Simulation summary

At the PET-MAD-S 1.6 (machine-learned potential) level, Li₂FrP [#59] shows a ΔEf of -0.6 eV atom⁻¹.
According to rev-vdW-DF2, NbW3Mo2 [P4/mmm] has a calculated band gap Eg of 0.0 eV.
At the WC level, Fe_Zn in ZnBa₂O₃ [#15] (on 1 of 4 sublattice sites) shows a total spin moment ms of the cell of 4 Bohr magnetons and a largest single-site spin moment (m_max) of 3.346 Bohr magnetons.
According to v2-sregTM, Ti₅ZrN₆ [#123] has a mean density of states in a window of roughly ±0.4 eV centred on EF of 0.407 states/eV per atom.
According to r²SCAN, RuLaSi₂(010) [#11] (film thickness 10.2 Å) has a mean nearest-neighbour distance of 2.556 angstrom, a vertical distance between the film's topmost and bottommost nuclei of 8.316 angstrom and a smallest interatomic separation of 2.321 angstrom.
According to HISS, RbCaF3 [P4/mbm] has a calculated band gap Eg of 9.8 eV. Measurements on RbCaF3 (Pm-3m) find a band gap of 10.9 eV.
According to PET-OMat-S (machine-learned potential), Zn₄RhZr₅ [#123] has a ΔEf of -0.4 eV atom⁻¹.
At the PBEsol level, Au_Rh in L12 Rh₃V (on 1 of 24 sublattice sites) shows a substitutional energy of 0.7 eV.